PET-OMat-S (machine-learned potential) predicts that PdNi [Pm-3m] (remark: doubtful: the cell is unstable against strain in DFT) has an elastic stiffness c11 of 147.2 GPa, an elastic stiffness c12 of 181.7 GPa and an elastic stiffness c44 of 118.2 GPa.
MACE-MPA-0 (machine-learned potential) gives Cs2SrS2O8 [R-3m] an elastic stiffness c11 of 37.99 GPa, an elastic stiffness c12 of 44.52 GPa, an elastic stiffness c13 of 17.30 GPa, an elastic stiffness c33 of 40.69 GPa and an elastic stiffness c44 of 12.71 GPa.
DFT (PBEsol) predicts that CsNO3 [R32] has an elastic stiffness c11 of 22.26 GPa, an elastic stiffness c12 of 11.42 GPa, an elastic stiffness c13 of 11.82 GPa, an elastic stiffness c33 of 14.81 GPa and an elastic stiffness c44 of 2.47 GPa.
HSE06 hybrid DFT predicts that CoFe7 [Fm-3m] (remark: doubtful) has an elastic stiffness c11 of -102.7 GPa, an elastic stiffness c12 of 292.7 GPa and an elastic stiffness c44 of -296.7 GPa.